DFT results

r²SCAN+D3(BJ) run on SnS₂ [R-3m, no. 166], +3% axial strain in the [1-100] direction finished: average transverse strain = -0.784 %